Simulation summary

Compound; Space group; System; Theory; Remark; Result
In3GaAlN5; R3m; Pb replacing Ga (PbGa), 1 in 4; PBE+D3; doubtful: the moment doesn't fit the electron count, so bands are partly filled on this k-mesh; "net spin magnetization integrated over the cell 0.556 μB; largest atomic spin magnetic moment 0.118 μB"
CdZnTi2O6; R3; Cu replacing Zn (CuZn), 1 in 4; DFT-PBEsol; -; "net spin magnetization integrated over the cell 1 μB; largest atomic spin magnetic moment 0.601 μB"
ScVS2Se2; P3m1; -; PBE+D3(BJ); -; "lattice parameter a 3.330 Å; unit-cell edge length c 12.48 Å"
Fe2CoNi(110) slab; P4/mmm; 6.1 Å film; DFT-PBE; -; electron work function 4.47 eV